| crystal | symmetry | case | theory | remark | result |
|---|---|---|---|---|---|
| C | Fd-3m | As on C's site next to interstitial C, charge -1, Cs symmetry | RPBE at r2SCAN's lattice | the defect has a further local mode, which wasn't calculated | ⟨d(C–C)⟩ over 3 C neighbors of the defect C 1.365 Å |
| 4H-SiC | - | antisite carbon on the silicon sublattice next to a substitutional oxygen impurity at the carbon site (CSi–OC), 4H, q = +1, Cs symmetry | r2SCAN | - | ⟨d(C–C)⟩ over 3 C neighbors of the defect C 1.576 Å; mean separation of the defect's oxygen atom from 3 neighbouring silicon atoms 1.836 Å; net spin magnetic moment 1 Bohr magnetons |